DFT results

At the r²SCAN level, substitutional chlorine on the tellurium site in a sheet of Si2Te (substituted fraction x = 1/8) (remark: doubtful) shows a work function of 4.10 eV.
According to BEEF-vdW, tetragonal Ni6SbTe2(100) surface in #107 (slab thickness = 5.6 Å) (remark: doubtful: the cells may differ in a second way, such as a distortion that only some of them made, so their differences needn't come from the stated change) has a work function of 4.75 eV.
According to r2SCAN+rVV10, tetragonal intermetallic SrMg2Zn2(100) surface in #139 (slab thickness = 11.0 Å) has a work function of 3.38 eV.
According to HSE12s, the (10-10) facet of hexagonal MnAl6Si2 (manganese aluminum silicide) in #189 (slab thickness = 11.8 Å) has a work function of 3.59 eV.